Simulation summary

| compound | space group | case | theory | remark | formation enthalpy [eV per atom] | observed |
|---|---|---|---|---|---|---|
| hexagonal GaP | P6₃/mmc | - | PET-OMAD-S (machine-learned potential) | - | -0.03 | GaP (cubic, F-43m): formation enthalpy = -102 kJ/mol |
| CsPbBrCl2 | P4/mmm | - | GGA-PBE | - | -1.51 | - |
| rhombohedral TiAl | R3̄m | - | PET-OMat-S (machine-learned potential) | - | -0.21 | TiAl (P4/mmm): formation enthalpy = -75 kJ/mol |
| orthorhombic Mg₃SeTe₂ | C222 | - | PET-OMat-S (machine-learned potential) | - | -0.89 | - |
| rhombohedral Al₆C₃As₂ | R3̄m | - | GGA-PBE | - | -0.05 | - |
| tetragonal Gd₂InGe₂ | P4/mbm | - | PBE+U | - | -0.69 | - |
| tetragonal Sr₂ZrTiO₆ | P4/mmm | - | RPBE | - | -3.22 | - |
| tetragonal NaLaTi₂S₆ | P4/mmm | - | MACE-MPA-0 (machine-learned potential) | - | -1.37 | - |
| SnGePbSiO8 | Imm2 | - | GGA-PBE | doubtful: it includes the strain energy of another functional's geometry | -1.42 | - |
| tetragonal NaLaSn₂O₆ | P4/mmm | - | GGA-PBE | doubtful: it includes the strain energy of another functional's geometry | -2.04 | - |
| KMg2Ga | F-43m | - | GGA-PBEsol | - | 0.18 | - |
| 2H-WSSe | - | - | LDA | - | -0.81 | - |
| trigonal HfZr₂Se₆ | P3̄m1 | - | MACE-MPA-0 (machine-learned potential) | doubtful: it relaxed to a cell whose proportions differ from the given one's by over 8% | -1.03 | - |
| tetragonal Ag₂VGeO₅ | P4/nmm | - | PBE+U | - | -1.60 | - |
| monoclinic Pb₂CGe | Cm | - | GGA-PBE | doubtful: it includes the strain energy of another functional's geometry | 0.97 | - |
| rhombohedral CdAc₄HgGe₂ | R3̄m | - | r²SCAN | - | -0.53 | - |
| half-Heusler MnPdSb | - | spins ferromagnetic | GGA-PBE | - | -0.27 | - |
| Ta2ReMoP4 | P3m1 | - | rSCAN | doubtful: it includes the strain energy of another functional's geometry | -0.72 | - |
| Al6N3PAs2 | Cm | - | PET-OMAD-S (machine-learned potential) | - | -0.70 | - |
| orthorhombic GdAlB₄ | Cmmm | - | PBE+U | - | -0.45 | - |
| RbCr3NbO9 | Pmn21 | - | PBE+U | - | -2.28 | - |
| TiPSe3 | R-3 | - | r²SCAN | doubtful: it includes the strain energy of another functional's geometry | -0.63 | - |
| monoclinic TiMn₃P₄O₁₆ | Pm | - | PBE+U | - | -2.64 | - |
| Ga3AlO6 | R32 | R32 order with 50% unlike pairs | GGA-PBE | - | -2.10 | - |
| trigonal Ti₂S₃Se | P3m1 | - | rev-vdW-DF2 | - | -1.39 | - |
| NbMoS₄ | - | free-standing 2D crystal | GGA-PBEsol | - | -1.04 | - |
| MoSn3S8 | R-3m | - | r2SCAN+rVV10 | doubtful: it includes the strain energy of another functional's geometry | -0.55 | - |
| AuPd2NiSi4 | Pm | - | r²SCAN | doubtful: it includes the strain energy of another functional's geometry | -0.29 | - |
| 4Hb-TaSe2 | P63/mmc | - | PBE+D3(BJ) | - | -0.81 | - |
| monoclinic BeCd₂ZnSe₄ | Pm | - | GGA-PBEsol | doubtful: it includes the strain energy of another functional's geometry | -0.49 | - |
| rhombohedral Ag₃AsO₃ | R3c | - | PBEsol+D3(BJ) | doubtful: it includes the strain energy of another functional's geometry | -0.50 | - |
| monoclinic BaNaSi₄ | P2/m | - | PET-OMAD-S (machine-learned potential) | - | -0.20 | - |